We ran HSE06 on BeGeN$_2$ (space group P$\bar{4}$m2) and found that its net magnetic moment μ is 0.00 μB/atom. When LaYAl$_2$O$_6$ (space group R32) is calculated with r²SCAN, the net magnetic moment μ is 0.00 μB/atom. We ran LDA on SrCo$_2$P$_2$ (space group I4/mmm) and found that its net magnetic moment μ is 0.00 μB/atom. When LaNi3Pt2 (space group Cmmm) is calculated with r²SCAN, the net magnetic moment μ is 0.28 μB/atom. We ran r²SCAN+rVV10 on Li$_2$CdSe$_2$ (space group P$\bar{4}$m2) and found that its net magnetic moment μ is 0.00 μB/atom. When CuAsP (space group P2$_1$/c) is calculated with r²SCAN, the net magnetic moment μ is 0.00 μB/atom. We ran r²SCAN+D4 on C$_2$H$_2$O$_4$ (space group P2$_1$/c) and found that its net magnetic moment μ is 0.00 μB/atom. We ran r²SCAN+rVV10 on Rh$_3$InPb$_2$ (space group P6$_3$/mmc) and found that its net magnetic moment μ is 0.00 μB/atom. We ran r²SCAN on NH$_4$Na$_2$I$_3$ (space group Imm2) and found that its net magnetic moment μ is 0.00 μB/atom. We ran r²SCAN+rVV10 on Cs$_2$TiOF$_4$ (space group Pna2$_1$) and found that its net magnetic moment μ is 0.00 μB/atom. We ran r²SCAN on NaRe$_3$O$_9$ (space group P$\bar{3}$m1) and found that its net magnetic moment μ is 0.00 μB/atom. We ran HSE06+D3 on CuTe$_2$Br (space group P2$_1$/c) and found that its net magnetic moment μ is 0.00 μB/atom. We ran r²SCAN+rVV10 on RaAsS$_3$ (space group Cmc2$_1$) and found that its net magnetic moment μ is 0.00 μB/atom. When Cs$_2$KCuO$_2$ (space group P4$_2$/mnm) is calculated with r²SCAN+rVV10, the net magnetic moment μ is 0.00 μB/atom. When Rb2NaSc(BO3)2 (space group P-3m1) is calculated with HSE06, the net magnetic moment μ is 0.00 μB/atom. We ran r²SCAN on K2NiF4-type Ca$_2$GeO$_4$ and found that its net magnetic moment μ is 0.00 μB/atom. We ran r²SCAN on Na$_3$Ir(NO$_2$)$_6$ (space group R$\bar{3}$m) and found that its net magnetic moment μ is 0.00 μB/atom. When KAuCd$_4$As$_2$ (space group R$\bar{3}$m) is calculated with PBE, the net magnetic moment μ is 0.00 μB/atom. When Pd$_2$Sb$_2$S$_5$ (space group P$\bar{3}$m1) is calculated with r²SCAN, the net magnetic moment μ is 0.00 μB/atom. We ran r²SCAN+rVV10 on ZnBeBr7Cl (space group C2/c) and found that its net magnetic moment μ is 0.00 μB/atom. We ran r²SCAN+D3 on L-Mg$_2$NF and found that its net magnetic moment μ is 0.00 μB/atom. When KBa$_2$AgO$_4$ (space group P4/mmm) is calculated with r²SCAN+rVV10, the net magnetic moment μ is 0.00 μB/atom. We ran HSE06+D3 on LiZn$_4$AsSe$_3$ (space group P6$_3$mc) and found that its net magnetic moment μ is 0.00 μB/atom. When Sr$_2$GeSe$_4$ (space group P2$_1$) is calculated with r²SCAN+rVV10, the net magnetic moment μ is 0.00 μB/atom.